First-principles data

At the DD-PBE0 on HSE06 geometries level, a tin-site vacancy (V_Sn) in rutile SnO2 (charge -2, spin 1, about Ci symmetry, nucleus: Sn with 6 O at 2.06 to 2.08 Å, 3.57 Å from the atom with the most spin, mean of 2 alike) (remark: this charge is never the stable one; the isotropic part lacks core polarization) shows an isotropic ¹¹⁹Sn hyperfine coupling constant A_iso of 11.7 MHz and an A_dip(¹¹⁹Sn) (A∥ = A_iso + 2A_dip) of -0.42 MHz.